With r2SCAN, we obtain for a (001)-oriented MoAlB MAB phase surface (7.7 Å film) a density of states N(E) averaged over approximately E<sub>F</sub> ± 0.2 eV of 0.456 states/eV per atom.